Computed values

Task: estimate the r2SCAN+rVV10 result for AlO(OH) (R3m, #160).
Answer: E_f -2.52 eV per atom
Experimentally, AlO(OH) (boehmite, Cmcm) has a formation enthalpy of -1000 kJ/mol (298 K).

Q: What does DFT (r2SCAN) give for Ca₂ScRuO₆ (P1, #1)?
A: The net magnetic moment μ is 0.00 Bohr magnetons per atom.